zinc-blende tantalum monocarbide, (110) slab, 6.8 Å slab | rev-vdW-DF2 | ionization energy 4.5 eV
Pb5SSe2Te2 in R3m, (11-20) surface, 8.8 Å film | PW91 | ionization energy 4.7 eV
MgSn₃O₄, atomically thin sheet | r2SCAN (remark: doubtful) | ionization energy 5.0 eV
SnZnSe2 in R3m, sheet, 2 layers | PBE+D3(BJ) (remark: doubtful) | ionization energy 6.2 eV